r²SCAN+rVV10 run on AlN(10-10), with one OH on each top Al and one H on each top N, after adsorbing 8.6 HCl per nm², A = 0.93 nm² per surface cell (remark: a rebuilt layer, which a real surface needn't reach; the starting surface has a lower form) finished: mean Bader charge (added Cl held by hydrogen bonds alone) = -0.75 e
rev-vdW-DF2 run on reaction RuCp(CO)2* → RuCp(CO)* + CO* on Ru(10-15) (remark: this method missed its lab check) finished: E_a from the adsorbed reactant = 0.08 eV
PBEsol + Landauer transport run on interface between fcc Cu(111) and Al8Mo3(010) (space group C2/m), stacking from bottom to top, 16:1 coincidence cell, strain ≤ 2.9%, close-packed rows rotated by 1° from one crystal to the next (remark: the same calculation in r2SCAN missed its lab check on sharp joins of pure metals; an idealized interface; sensitive to the cell, as the crystal has few channels) finished: specific resistance (resistance × area) = 25.4 fΩ m², mean electron reflection probability for incidence from the lower Cu = 97.6 %, R̄ (incident from the upper Al8Mo3) = 36.4 %, Landauer conductance per unit cross-sectional area = 0.02639 ×10¹⁵ S/m²
a mean-field microkinetic model on rev-vdW-DF2 (worse than guessing on published processes) run on thermal ALD of Ir on Ir(111) using Ir(acac)(CO)2 and SiH(CH3)3, doses: 10 Pa for 2 s then 100 Pa for 10 s, with 5 s purges, acac: acetylacetonate (remark: this model missed its lab check; the model has no sink for the precursor's carbon, so any that stays limits growth; no growth of Ir, with solid C favoured; that may be false, as this functional puts deposition too far uphill) finished: net number of Ir atoms deposited per unit area per cycle at 100 °C = 0.00 atoms/nm², net number of Ir atoms deposited per unit area per cycle at 200 °C = 0.00 atoms/nm²
LAK on r²SCAN geometries run on amorphous form of InGaZnO4, In atom (bonded to 5 O and 1 H; to 6 O without the defect; 2.18 Å from the defect) at an O vacancy holding one H (charge +1; as H on metal; the missing O was bonded to 2 In and 1 Ga; nearest metals Ga at 1.8 Å, In at 2.2 Å, In at 3.0 Å, Ga at 3.7 Å and Ga at 3.7 Å) (remark: such values missed their lab check, which had only other elements; a learned potential made the glass) finished: ¹¹⁵In NQCC (C_Q) = -315 MHz
rev-vdW-DF2 run on the reaction CH2N* → HCN* + H* on Si-terminated ZrSi2(021) (axes c < a < b) (remark: not checked against measurements) finished: reaction energy with each species adsorbed separately = 0.22 eV
PBEsol + Boltzmann transport with a constant relaxation time run on La-Pd-Al compound LaPd2Al3 (P6/mmm), relaxed using the r2SCAN functional (remark: the same calculation in r2SCAN missed its lab check on Hall coefficients for a constant mean free path) finished: weak-field ordinary Hall coefficient at 295 K with the magnetic field along the a axis = -0.048 ×10⁻¹⁰ m³/C, low-field ordinary R_H (295 K, H ∥ c) = 1.49 ×10⁻¹⁰ m³/C, direction-averaged ordinary low-field Hall coefficient R_H at 295 K (negative for electrons) = 0.463 ×10⁻¹⁰ m³/C
PBEsol + Boltzmann transport with a constant mean free path run on ZrSb2 (zirconium antimonide) (Pnnm), relaxed using the r2SCAN functional, c the shortest axis and b the longest (remark: not checked against measurements) finished: transverse orbital magnetoresistance ratio averaged over three axes for field times mean free path of 100 T nm = 3.3 %, transverse orbital magnetoresistance ratio averaged over three axes for field times mean free path of 1000 T nm = 90 %, orbital LMR at B × MFP = 100 T nm (mean of three axes) = 1.1 %, orbital LMR at B × MFP = 1000 T nm (mean of three axes) = 16 %
ωB97M-V//ωB97X-D3(BJ) run on an intermediate of the gas-phase oxidative addition Rh(EtCp) + H2 → RhH2(EtCp), triplet, with both the old and the new bonds (remark: not checked against measurements) finished: enthalpy minus the summed enthalpies of the isolated reactants, all at 298 K = -70.2 kJ mol⁻¹
r²SCAN+rVV10 run on TMA adsorbed on Ge(100)-(2×1) with one H on each dimer atom, intact molecule, surface coverage 0.78 nm^-2 (remark: not checked against measurements; counts from the monomer, though the vapour can be largely dimers) finished: ΔE_ads (negative means binding) = -0.58 eV
PBEsol (partly with r²SCAN force constants) + T-matrix and Boltzmann transport run on hexagonal GaN, substitutional Bi on the Ga site, neutral, defect concentration 1 × 10²⁰ cm⁻³ (remark: the same calculation in r2SCAN missed its lab check) finished: mean defect scattering rate of 1 THz phonons = 0.84 ns⁻¹, mean defect scattering rate of 1.5 THz phonons = 11 ns⁻¹, mean defect scattering rate of 2 THz phonons = 300 ns⁻¹, mean defect scattering rate of 3 THz phonons = 73 ns⁻¹, mean defect scattering rate of 4 THz phonons = 53 ns⁻¹, mean defect scattering rate of 6 THz phonons = 49 ns⁻¹
rev-vdW-DF2 run on SiCl2CH2CHCH2 adsorbed on Si-terminated MnP-type RhSi(011) (axes b < a < c) (remark: this method missed its lab check; some starts fell apart, so it may be short-lived) finished: formation energy ΔE_f with respect to gaseous CH4, SiH4, HCl and H2 = -0.63 eV
r2SCAN run on amorphous multicomponent oxide with In, Ga and Zn cations in a mole ratio of 3:1:2, In atom (bonded to 5 O; 3.84 Å from the defect) at interstitial H (charge -1; as a hydroxyl; nearest metals In at 2.6 Å, In at 2.6 Å, Ga at 2.7 Å, Zn at 2.8 Å and In at 3.1 Å) (remark: such values missed their lab check, which had only other elements; a learned potential made the glass; it may ionize in a larger cell; metals trap two of the electrons, and in HSE06 such forms are almost never as stable as charge +1) finished: ¹¹⁵In NQCC (C_Q) = 115 MHz, η (EFG) = 0.78
r²SCAN+rVV10 run on Sr-substituted m-phase Hf0.5Zr0.5O2 (P21/c) with a Sr cation fraction of 3.12% and a compensating O-vacancy fraction of 1.56%, zero external stress, random alloy modelled by one Zr16Hf15SrO63 SQS finished: mean Sr charge state from Bader partitioning, positive for electron loss = 1.59 e, mean Hf charge state from Bader partitioning, positive for electron loss = 2.72 e, mean Zr charge state from Bader partitioning, positive for electron loss = 2.68 e, mean O charge state from Bader partitioning, positive for electron loss = -1.35 e
scalar-relativistic r²SCAN run on two-atom system of uncharged O and F in free space, lowest-energy spin-unrestricted solution found finished: net number of unpaired electrons at 0.07 Å = 1, net number of unpaired electrons at 0.1 Å = 1, net number of unpaired electrons at 0.125 Å = 1, net number of unpaired electrons at 0.15 Å = 1, net number of unpaired electrons at 0.2 Å = 1, net number of unpaired electrons at 0.25 Å = 3
r²SCAN+rVV10//rev-vdW-DF2 run on SiIN(C(CH3)(NCH3))(CH3) adsorbed on Ru/Si-terminated CsCl-type RuSi(110) (remark: the same calculation in rev-vdW-DF2 missed its lab check) finished: formation energy with gas-phase CH4, NH3, SiH4, HI and H2 molecules as reference = 1.76 eV